formula; space group; experiment; method; result
RbIn₄I₅; P4/mmm, no. 123; -; r²SCAN+rVV10; mean atomic volume 37.3 Å3/atom
Li₇N₂Cl; R3̄m, no. 166; -; r²SCANh; "calculated minimum direct band gap 2.67 eV; mass per unit volume 1.59 g/cm^3; energy above the lowest-energy combination of other phases 1 meV atom⁻¹"
PaTaO₅; C2/c, no. 15; -; r²SCAN+rVV10; mean atomic volume 14.1 Å3/atom
NaCaBiCl₆; Imm2, no. 44; -; r²SCAN+rVV10; "mass per unit volume 3.58 g/cm^3; cohesion energy 3.43 eV atom⁻¹"
InIrS₃; Pna2₁, no. 33; -; r²SCAN; B0 127 GPa
K₂Li₂TiS₄; I4̄2m, no. 121; -; r²SCAN+rVV10; "mass per unit volume 1.74 g/cm^3; energy above the lowest-energy combination of other phases 50 meV atom⁻¹; cohesion energy 4.00 eV atom⁻¹"
YLF (lithium yttrium tetrafluoride); -; -; r²SCAN0; E_f -4.16 eV atom⁻¹
ordered TlIn₀.₅Ga₀.₅Se₂; I4̄2m, no. 121; -; r²SCAN+rVV10; E_f -0.67 eV atom⁻¹
LiCuNiF₆; R3, no. 146; -; r²SCAN+U; E_f -2.23 eV atom⁻¹
MgAgAs-type ErPdSb; -; -; PBE; mean atomic volume 23.6 Å3/atom
Ba(NH₂)₂ (barium diamide); C2/m, no. 12; Ba(NH2)2 (Cc): density = 3.38 g/cm³ (pycnometry); r²SCAN; "mass per unit volume 3.27 g/cm^3; energy above the lowest-energy combination of other phases -74 meV atom⁻¹; cohesion energy 3.59 eV atom⁻¹"
K₂MoO₄ (potassium orthomolybdate); I4̄2d, no. 122; -; r²SCAN; magnetization M 0.00 μ_B/atom